DFT results

Task: estimate the PBEsol ΔSCF on r2SCAN+rVV10 geometries result for a surface Zr atom (bonded to 6 O, and to O of the adsorbate; 1.5 Å below the adsorbate-free surface's top heavy atom; one of 2 alike) beside intact adsorbed Hf(OMe)4 on OH-terminated m-ZrO2(-111) (4.5 bridging OH nm⁻²) (adsorbed at an areal density of 0.75/nm²) (remark: its lab check passed, but had no case like this; a bond of the surface opens; less sure for a transition metal in a compound).
Answer: zirconium 3d5/2 core-electron binding energy shift (ΔCEBE) from the same level in the substrate 0.00 eV